Simulation summary

Q: What does LAK on r2SCAN geometries give for Si-doped GaN (P63mc, 6.25% of Ga sites substituted, 2.7×10²¹ cm⁻³) (without spin-orbit coupling, periodic arrangement of neutral dopant atoms, undoped bulk r2SCAN cell dimensions) (remark: not checked against measurements)?
A: The dopant scattering strength for electrons 1.21 eV from the band edge at scattering vector 0.61 Å⁻¹, as rms matrix element times cell volume is 37 eV Å³.

Task: estimate the TASK on r2SCAN geometries result for GaN (space group P63mc) with 2.08% Si occupancy of the Ga sites (9.2×10²⁰ Si atoms per cm³) (without spin-orbit coupling, periodic arrangement of neutral dopant atoms, undoped bulk r2SCAN cell dimensions) (remark: not checked against measurements).
Answer: dopant scattering strength for electrons 1.21 eV from the band edge at scattering vector 0.61 Å⁻¹, as rms matrix element times cell volume 19 eV Å³

Task: estimate the LAK on r2SCAN geometries result for In2O3 (Ia-3) with Al on 1.56% of the In sites (4.8×10²⁰ cm⁻³) (periodic array of neutral dopants, site beside 6 O, at the undoped r2SCAN lattice, site symmetry -3, no spin-orbit coupling) (remark: not checked against measurements; another form is close in energy, and other methods may prefer it).
Answer: dopant scattering strength for electrons 0.99 eV from the band edge at scattering vector 0.54 Å⁻¹, as rms matrix element times cell volume 38 eV Å³

Task: estimate the LAK on r2SCAN geometries result for In2O3 (Ia-3) with Ga on 1.56% of the In sites (4.8×10²⁰ cm⁻³) (periodic array of neutral dopants, site beside 6 O, at the undoped r2SCAN lattice, site symmetry -3, no spin-orbit coupling) (remark: not checked against measurements; another form is close in energy, and other methods may prefer it).
Answer: dopant scattering strength for electrons 0.99 eV from the band edge at scattering vector 0.54 Å⁻¹, as rms matrix element times cell volume 11 eV Å³